Compound; Symmetry; Case; Theory; Remark; Result
Mg7Mn5O12; P3m1; -; r2SCAN+U; -; "electron effective mass in the ab plane 0.38 m_0; effective mass of electrons along the crystallographic c axis 7.6 m_0"
Tl(H2S)(SH); P-1; -; r2SCAN+rVV10; -; "Tl 6s orbital occupancy per atom 1.9; occupied Tl 6s band center relative to the valence band maximum -4.01 eV; Tl 6p orbital occupancy per atom 0.9; H 1s orbital occupancy per atom 0.6; occupied H 1s band center relative to the valence band maximum -5.50 eV; S 3p orbital occupancy per atom 4.5"
CsTl2Br4; Cmcm; -; r2SCAN+rVV10; -; "width of the hyperbolic frequency range 0.31 eV; interband ε2 averaged over 800–2500 nm 3.0"
KAgHfSe2S; P21/m; -; r2SCAN+rVV10; -; me* 0.64 m_0
YAg(SeO4)2; R-3; -; r2SCAN; -; ΔEf -1.33 eV/atom
YPd4As2; P42/mnm; -; r2SCAN; -; "Y 4d orbital occupancy per atom 2.0; barycentre of the filled part of the Y 4d band referenced to the Fermi energy -2.89 eV; Pd 4d orbital occupancy per atom 9.2; barycentre of the filled part of the Pd 4d band referenced to the Fermi energy -3.22 eV; As 4s orbital occupancy per atom 1.6; barycentre of the filled part of the As 4s band referenced to the Fermi energy -12.05 eV"
Ca3Rh8In; R3m; -; r2SCAN; -; "avg. Bader vol. (Ca) 12.3 Å^3; avg. Bader vol. (Rh) 18.9 Å^3; avg. Bader vol. (In) 18.2 Å^3"
Rb4ScNp3S8; R-3m; -; r2SCAN+rVV10 shifted to the HSE06 gap; -; "theoretical absorption onset relative to the band gap 0.08 eV; lowest photon energy with direct absorption coefficient α_dir ≥ 10 μm⁻¹ 1.94 eV; direct optical absorption coefficient α at λ = 589 nm 17 per μm; photovoltaic efficiency limit of a 0.5 μm film from direct optical transitions 30.1 %"
BaBiNbO6; P-31c; -; r2SCAN; -; "∂Eg/∂p 26.0 meV/GPa; theoretical hydrostatic deformation potential of the gap (dE_g/dlnV) -1.85 eV; theoretical logarithmic volume derivative of the minimum direct bandgap -1.29 eV; incompressibility K 71.4 GPa"
Sr2AcBiO6; P21/c; -; r2SCAN; -; theoretical smallest direct gap including spin–orbit coupling (SOC) 2.82 eV
MgMn4O8; Pm; -; r2SCAN+U; -; theoretical minimum direct band gap 1.56 eV
LiTb2CuO2Se2; P-4m2; -; HSE06; 4f levels left out; theoretical minimum direct band gap 2.94 eV
Mn4Cr3Se8; R-3m; -; r2SCAN; -; "avg. Bader vol. (Mn) 13.9 Å^3; avg. Bader vol. (Cr) 11.3 Å^3; avg. Bader vol. (Se) 28.6 Å^3"
HfReSi2; Pbam; -; r2SCAN; -; atomic volume 15.4 A^3/atom
BaFe2Si2; I4/mmm; -; r2SCAN; -; Fermi-level density of states 0.36 per eV per atom
YAg2GaS4; P1; -; r2SCAN; -; "hull distance 92 meV per atom; cohesive energy per atom 4.07 eV/atom; mass per unit volume 4.64 g cm⁻³"
Ba2PtAu3Sb4; P-4m2; -; r2SCAN+rVV10; -; resistivity × MFP, worst axis 49.9 ×10⁻¹⁶ Ω m²
BiSc6Se3S2; C2/m; -; r2SCAN; -; "ratio of absorption cross-section to particle volume for a small sphere suspended in water at wavelengths of 400 to 700 nm 24 μm²/μm³; ratio of absorption cross-section to particle volume for a small sphere suspended in water at wavelengths of 700 to 1350 nm 12 μm²/μm³"
ScMnPd2; Fm-3m; -; r2SCAN; -; "magnetization 0.80 T; Fermi-level spin polarization -3 %"
C30H38N6O4; P-1; -; r2SCAN; -; r2SCAN Eg w/o SOC 3.01 eV
K3Dy2YTe6; C2/m; -; HSE06; 4f levels left out; "theoretical minimum direct band gap 2.62 eV; theoretical band gap including spin-orbit coupling 1.63 eV; theoretical smallest direct gap including spin–orbit coupling (SOC) 2.49 eV"
CdSbS2Cl; Pnma; -; r2SCAN; -; "occupied S 3p band center relative to the valence band maximum -2.44 eV; Cl 3p orbital occupancy per atom 5.7; occupied Cl 3p band center relative to the valence band maximum -2.42 eV"
Nb4Au; Fmmm; -; r2SCAN; -; resistivity × MFP, worst axis 18.2 ×10⁻¹⁶ Ω m²
Sc2Ni2Ge; C2/c; -; r2SCAN; -; "width of the hyperbolic frequency range 0.00 eV; interband ε2 averaged over 800–2500 nm 39"
PdPtZn2; Fm-3m; -; r2SCAN; -; "avg. Bader vol. (Pd) 15.9 Å^3; avg. Bader vol. (Pt) 19.2 Å^3; avg. Bader vol. (Zn) 10.5 Å^3"
MgCoSi; P4/nmm; -; r2SCAN; -; ΔEf -0.32 eV/atom
CoMn4O8; R-3m; -; r2SCAN+U; -; "opposite-spin valence band edge below the VBM 0.33 eV; CBM offset between the two spin channels 0.51 eV"
BaLa2O4; Cmcm; -; r2SCAN; -; "average Ba Bader charge 1.53 e; average La Bader charge 2.06 e; average O Bader charge -1.41 e"
Sc2Pd6Al; R-3m; -; r2SCAN; -; "unscreened intraband plasma energy 4.80 eV; minimum unscreened plasma energy over polarizations 3.85 eV; first (lowest) plasmon energy 8.71 eV; total solar absorptance of an opaque surface 40 %; luminous transmittance T_lum for a 10 nm thin film 18 %; width of the hyperbolic frequency range 0.00 eV"
Ba3Cr2NpO9; P-3m1; Mössbauer signal from 237Np nuclei; r2SCAN; -; δ(Np) relative to NpAl2 -60 mm/s
K3Y(PO4)2; P-3m1; -; r2SCAN; -; energy separation between the two highest valence bands 0.00 eV
La3Ir2Sn7; Cmmm; -; r2SCAN; -; "minimum Ir–Sn interatomic distance 2.58 Å; minimum La–Sn interatomic distance 3.31 Å"